Compound & Symmetry & System & Method & Result \\
\hline
In4Se3S & Pm-3m & - & r²SCAN & calculated E_g 0.00 eV \\
β-Ga2O3 & C2/m & (100) surface, 12.1 Å film & PW91 & ionization energy 7.07 eV \\
TiPdSi2 & #11 & - & GGA-PBEsol & volume 14.7 Å³ per atom \\
Cd6SSe3Te2 & #156 & neutral Se on the Cd site (site 1 of 6), 36-atom host supercell, chemical potentials taken from the elemental phases & r²SCAN & energy of formation 3.70 eV \\